First-principles data

Formula; Case; Theory; Remark; Stable charge state at the VBM of amorphous InGaZn4O7 [e]; Stable charge state at the CBM of amorphous InGaZn4O7 [e]
regular O atom (as a self-trapping site) near the interface of amorphous HfO2 on amorphous InGaZn4O7; layer: amorphous HfO2, distance from interface 1: 3.7 Å, bonded atoms: 2 Hf; HISS; "one site in one model; shallow levels aren't counted"; 2; 0.00
N on O's site near the interface of amorphous Al2O3 on amorphous InGaZn4O7; 2.3 Å into the amorphous Al2O3 from interface 1, at a site bonded to 4 Al; HISS; "one site in one model; shallow levels aren't counted; includes a wider rearrangement of the stack; a more oxidized form may be more stable"; 5; -1